RbPbCuF6 (Imma) / r2SCAN / m*_DOS (electrons): 7.6 m_e / 300 K effective density of conduction-band states N_C: 5.2e+20 per cm³ / energy difference from the first conduction band to the next with the same spin: 0.60 eV / hole effective mass: 2.4 m_e / density of states effective mass of holes: 3.4 m_e / N_V (300 K): 1.5e+20 per cm³
(NH4)3Ta2(NH)3Cl7 (Cmcm) / r2SCAN+rVV10 / m*_DOS (electrons): 2.6 m_e / 300 K effective density of conduction-band states N_C: 1e+20 per cm³ / energy difference between the first and second conduction bands: 0.06 eV / hole effective mass: 4.0 m_e / density of states effective mass of holes: 8.4 m_e / N_V (300 K): 6.1e+20 per cm³
CsNpTe2 (R-3m) / r2SCAN+rVV10 / Np atomic magnetic moment μ(Np): 3.86 μ_B / Te atomic magnetic moment μ(Te): -0.05 μ_B
Na4CeY3S8 (R-3m) / r2SCAN / principal EFG component V_zz at the Y site: 1.76 ×10²¹ V/m² / (V_xx − V_yy)/V_zz at the Y site: 0.29